Simulation summary

Crystal  System  Method  Remark  Result
dissociation of adsorbed Ir(hfac)(CO)2 into adsorbed Ir(hfac)(CO) and adsorbed CO on Ir(211) carrying 2.2 preadsorbed B atoms per nm²  1.82 nm² cell, hfac: hexafluoroacetylacetonate  harmonic transition-state theory on rev-vdW-DF2  this method missed its lab check on clean surfaces' barriers; may be too fast, as any rise to the separated fragments isn't counted  log10 of the rate constant of the forward reaction in s⁻¹ at 200 °C 10.6; log10 of the rate constant of the forward reaction in s⁻¹ at 300 °C 11.0; log10 of the rate constant of the forward reaction in s⁻¹ at 400 °C 11.3; log10 of the probability of reaction per surface impingement from the gas at 300 °C 0.0
H loss from cyclo[C(CH3)CH2CH2CH2CH2]* to the surface, giving cyclo[C(CH3)CH2CH2CH2CH]* + H*, on Rh(100)  -  harmonic transition-state theory on optB88-vdW//rev-vdW-DF2  the same calculation in rev-vdW-DF2 missed its lab check on barriers  log10 of the rate constant of the forward reaction in s⁻¹ at 200 °C 12.0; log10 of the rate constant of the forward reaction in s⁻¹ at 300 °C 12.1; log10 of the rate constant of the forward reaction in s⁻¹ at 400 °C 12.2; log10 of the reverse rate constant in s⁻¹ at 300 °C, per site at unit coverages 7.0